DFT results

compound  symmetry  functional  K0 [GPa]  lab value
Al  Fm-3m  optB86b-vdW  78  bulk modulus 70 GPa (typical value)